First-principles data

Mo (Im-3m), complex of two copper atoms replacing two molybdenum atoms, supercell with 108 lattice sites by r2SCAN meta-GGA (remark: not checked against measurements; only an order of magnitude, with no vibrational entropy) → log10 of the equilibrium pairing constant (the pairs' concentration over the product of the lone atoms', all per host atom, in dilute solution at 100 °C) 3.8, log10 of the equilibrium pairing constant (the pairs' concentration over the product of the lone atoms', all per host atom, in dilute solution at 400 °C) 2.4
NiSi (Pnma), C_Ni–O_Ni defect pair, with both C and O off-center,, isostructural with MnP, 96 atomic sites per supercell by PBEsol on rescaled r²SCAN geometries (remark: not checked against measurements; may include binding to the vacancies beside the guests; the two sharing one site, which wasn't tried, may be lower; the interaction reaches far, so further shells and periodic images may matter; only an order of magnitude, with no vibrational entropy) → log10 of the equilibrium pairing constant (the pairs' concentration over the product of the lone atoms', all per host atom, in dilute solution at 100 °C) 17.4, log10 of the equilibrium pairing constant (the pairs' concentration over the product of the lone atoms', all per host atom, in dilute solution at 400 °C) 9.8
Co (Fm-3m), interstitial O paired with Ti substituting for Co, supercell with 108 lattice sites by PBEsol on rescaled r²SCAN geometries (remark: not checked against measurements; only an order of magnitude, with no vibrational entropy) → log10 of the equilibrium pairing constant (the pairs' concentration over the product of the lone atoms', all per host atom, in dilute solution at 100 °C) 10.7, log10 of the equilibrium pairing constant (the pairs' concentration over the product of the lone atoms', all per host atom, in dilute solution at 400 °C) 6.3